Calculated properties

We ran r²SCAN on C40 tungsten disilicide (+0.5% uniaxial strain along [1-100]) and found that its frequency of the lowest Γ-point optical mode (negative values denote imaginary frequencies) is 160.9 cm⁻¹.